Calculated properties

CaSrTi2O6 (Pmm2), -1.5% biaxial strain in the (001) plane by PBE (remark: doubtful) → mean electron effective mass 0.72 electron masses
tetragonal MgCdTe2 (P-4m2, tetragonal) by PBEsol → calculated band gap 1.4 eV